Simulation summary

At the DFT (r2SCAN) level, InGa2Al3As4Sb2 (space group Cm) (-3% [100] uniaxial strain) shows a longest distance from Sb to its first shell of neighbours of 2.751 Å and a mean transverse strain of 0.794 %.
According to DFT (r2SCAN), CaTlSbBr2Cl4 (space group C2) (+1.5% [001] uniaxial strain) has a longest distance from Sb to its first shell of neighbours of 2.823 Å and a mean transverse strain of -0.368 %.
At the DFT (r2SCAN) level, ordered AlAs0.2Sb0.8 (space group Imm2) (under 0.5 GPa pressure) shows a longest distance from Sb to its first shell of neighbours of 2.673 Å and a change in volume of -0.830 %.
According to DFT (r2SCAN), SbNO (space group Cc) (+0.5% isotropic strain within the (001) plane) has a longest distance from Sb to its first shell of neighbours of 1.941 Å and a strain normal to the (001) plane of -0.546 %.
According to hybrid DFT (HSE06), Co2SbAsS2 (space group P21) (+3% [001] uniaxial strain) has a longest distance from Sb to its first shell of neighbours of 2.513 Å and a mean transverse strain of -0.318 %.
According to DFT (r2SCAN), Al4As3Sb (space group Pmm2) (at 4.5 GPa) has a longest distance from Sb to its first shell of neighbours of 2.592 Å and a change in volume of -5.538 %.
According to DFT (r2SCAN), chalcostibite copper antimony disulfide (+0.5% [001] uniaxial strain) has a longest distance from Sb to its first shell of neighbours of 2.584 Å and a mean transverse strain of -0.106 %.
According to hybrid DFT (HSE06), In4GaP4Sb (space group Imm2) (at 6 GPa) has a longest distance from Sb to its first shell of neighbours of 2.690 Å and a change in volume of -7.421 %.
At the hybrid DFT (HSE06) level, Rb4Li2BiSb (space group Amm2) (+1.5% [001] uniaxial strain) shows a longest distance from Sb to its first shell of neighbours of 2.693 Å and a mean transverse strain of -0.422 %.
At the r²SCAN+D3(BJ) level, ordered SiSbTe0.5Se2.5 (space group P1) (under 1 GPa pressure) shows a longest distance from Sb to its first shell of neighbours of 3.031 Å and a change in volume of -3.577 %.
At the hybrid DFT (HSE06) level, SrCaCdAsSb (space group Cmc21) (-2% uniaxial strain along [100]) shows a longest distance from Sb to its first shell of neighbours of 3.385 Å and a mean transverse strain of 0.660 %.
According to hybrid DFT (HSE06), ordered AlP0.625Sb0.375 (space group Pm) (+1.5% isotropic strain within the (010) plane) has a longest distance from Sb to its first shell of neighbours of 2.694 Å and a strain normal to the (010) plane of -0.867 %.
According to DFT (PBEsol), thallium hexafluoroantimonate (space group C2/m) (+1% isotropic strain within the (001) plane) has a longest distance from Sb to its first shell of neighbours of 1.910 Å.
According to DFT (r2SCAN), RbCdSbBr3Cl3 (space group P1) (+0.8% [100] uniaxial strain) has a longest distance from Sb to its first shell of neighbours of 2.831 Å and a mean transverse strain of -0.326 %.
At the DFT (r2SCAN) level, ordered In0.8Ga0.2As0.2Sb0.8 (space group Imm2) (-2.4% isotropic strain within the (001) plane) shows a longest distance from Sb to its first shell of neighbours of 2.801 Å and a strain normal to the (001) plane of 2.419 %.
According to DFT (r2SCAN), BaCaBeSb2 (space group Cmc21) has a longest distance from Sb to its first shell of neighbours of 2.700 Å.
At the DFT (r2SCAN) level, Al2AsSb (space group Pmn21) shows a longest distance from Sb to its first shell of neighbours of 2.663 Å.
According to DFT (PBEsol), ordered AlP0.75Sb0.25 (space group Amm2) (+2% [100] uniaxial strain) has a longest distance from Sb to its first shell of neighbours of 2.581 Å and a mean transverse strain of -0.526 %.
According to DFT (r2SCAN), BaSbAs (space group Amm2) (at 3 GPa) has a longest distance from Sb to its first shell of neighbours of 3.603 Å and a change in volume of -6.482 %.
According to hybrid DFT (HSE06), ordered Ga0.5Al0.5As0.75Sb0.25 (space group C2) (-3% isotropic strain within the (001) plane) has a longest distance from Sb to its first shell of neighbours of 2.610 Å and a strain normal to the (001) plane of 2.249 %.
At the hybrid DFT (HSE06) level, InAl3P3Sb (space group Pmm2) (-1.5% biaxial strain in the (001) plane) shows a longest distance from Sb to its first shell of neighbours of 2.597 Å and a strain normal to the (001) plane of 1.488 %.
At the HSE06+D3 level, stibnite antimony trisulfide (space group Pnma) shows a longest distance from Sb to its first shell of neighbours of 2.823 Å.
At the hybrid DFT (HSE06) level, Sr2CdSb2 (space group Cmc21) shows a longest distance from Sb to its first shell of neighbours of 3.444 Å.